When a Ga atom (bonded to 5 O; to 4 O without the defect; 2.34 Å from the defect) at interstitial H (charge +1; as a hydroxyl; nearest metals Ga at 2.3 Å, Ga at 2.4 Å, In at 2.6 Å, Ga at 3.0 Å and Ga at 3.0 Å) in amorphous InGaZnO4 cooled from the melt at 3 K/ps is calculated with HSE06 on r2SCAN geometries (remark: such values missed their lab check; a learned potential made the glass), the ⁷¹Ga QCC (C_Q) is 21.9 MHz.

We ran LAK on r2SCAN geometries on a Ga atom (bonded to 4 O; 2.33 Å from the defect) at interstitial H (charge -1; as a hydroxyl; nearest metals Ga at 2.3 Å, Zn at 2.5 Å, In at 2.7 Å, In at 2.8 Å and Zn at 2.8 Å) in In-Ga-Zn oxide (amorphous, 2:1:1 metal atomic ratio) (remark: such values missed their lab check; a learned potential made the glass; it may ionize in a larger cell; metals trap two of the electrons, and in HSE06 such forms are almost never as stable as charge +1; includes a lasting rearrangement of the glass) and found that its ⁷¹Ga QCC (C_Q) is 22.8 MHz.

When a Ga atom (bonded to 5 O; 3.77 Å from the defect) at interstitial H (charge -1; as H on metal; nearest metals Ga at 1.6 Å, Ga at 2.8 Å, Ga at 2.9 Å, Ga at 3.0 Å and Ga at 3.2 Å) in amorphous-phase Ga2O3 is calculated with r2SCAN (remark: such values missed their lab check; a learned potential made the glass; usually not the lowest form at this charge), the ⁷¹Ga QCC (C_Q) is 18.1 MHz and the ηQ is 0.41.

When a Ga atom (neighbours O at 1.81, 1.85 and 1.85 Å; H at 1.64 Å; nearest metal Ga at 3.06 Å; 1.64 Å from the defect) at an O vacancy holding two H (charge 0; as two H on metals; the missing O was bonded to 2 Ga and 1 Zn; nearest metals Ga at 1.7 Å, Zn at 2.0 Å, Ga at 2.0 Å, Ga at 3.1 Å and In at 3.4 Å) in amorphous In-Ga-Zn oxide (In:Ga:Zn = 1:3:2) is calculated with HSE06 on r2SCAN geometries (remark: such values missed their lab check; a learned potential made the glass), the ⁷¹Ga QCC (C_Q) is 8.7 MHz and the ηQ is 0.25.